DFT results

Calculations on intermetallic ZrCu2Cd (space group Fm-3m) with PBE yield a unit-cell edge length a of 6.404 Å.
With PBEsol, we obtain for As_Te (site 2 of 5) in a sheet of Mo4S3Te5 (20% As-doped) a unit-cell edge length a of 3.257 Å, a unit cell dimension b of 5.997 Å, a thickness t measured between outermost atomic centres of 10.77 Å, an avg. dopant–NN distance (3 neighbors) of 2.548 Å and a ΔA_atom/A_atom of -1.202 %.
Calculations on La_Sc in double perovskite Ba2ScNbO6 (1 out of 4) with r²SCAN yield a unit-cell edge length a of 8.359 Å, an avg. dopant–NN distance (6 neighbors) of 2.297 Å and a relative change in volume per atom of 4.236 %.
Calculations on Mo4SSeTe6 (space group P3m1) with rev-vdW-DF2 yield a unit-cell edge length a of 3.457 Å and a lattice parameter c of 27.44 Å.
Calculations on C_N in willemite-II trisilicon tetranitride (1 out of 16) with r²SCAN yield a unit-cell edge length a of 6.468 Å, an avg. dopant–NN distance (3 neighbors) of 1.822 Å and a relative change in volume per atom of 1.241 %.
With PBE, we obtain for S_N in Ga2NP (space group P-4m2) (1 out of 8) a unit-cell edge length a of 3.626 Å, a lattice parameter c of 5.051 Å, an avg. dopant–NN distance (4 neighbors) of 2.474 Å and a relative change in volume per atom of 3.831 %.
With PBE, we obtain for P substituting for Si (site 7 of 7) in GeSi7C8 (space group P3m1) (4.76% P) a unit-cell edge length a of 3.118 Å, a lattice parameter c of 20.38 Å, an avg. dopant–NN distance (4 neighbors) of 1.840 Å and a relative change in volume per atom of -0.367 %.
With PBEsol, we obtain for the magnesium nickel fluoride Mg3NiF8 (space group P2/m) a unit-cell edge length a of 4.626 Å, a unit cell dimension b of 3.060 Å, a lattice parameter c of 9.252 Å and a lattice angle β of the conventional cell of 90.22 °.
With PBE+D3(BJ), we obtain for the titanium molybdenum rhenium sulfide TiMo2ReS8 (space group Pmm2) a unit-cell edge length a of 3.187 Å, a unit cell dimension b of 11.66 Å and a lattice parameter c of 5.523 Å.
Calculations on Fe4Co (space group C2/m) with PBEsol yield a unit-cell edge length a of 11.53 Å, a unit cell dimension b of 3.956 Å, a lattice parameter c of 2.429 Å, a ρ_calc of 8.545 g/cm³, a mean distance to the closest neighbouring atom of 2.416 Å and a lattice angle β of the conventional cell of 98.02 °.
With PBEsol, we obtain for InGa2P2As (space group Imm2) a unit-cell edge length a of 3.977 Å, a unit cell dimension b of 3.994 Å and a lattice parameter c of 17.07 Å.
With r2SCAN+D3(BJ), we obtain for the indium gallium selenide InGaSe2 (space group P3m1) a unit-cell edge length a of 3.880 Å, a lattice parameter c of 16.52 Å, a ρ_calc of 5.282 g/cm³, a mean distance to the closest neighbouring atom of 2.555 Å and a mean interlayer distance of 8.259 Å.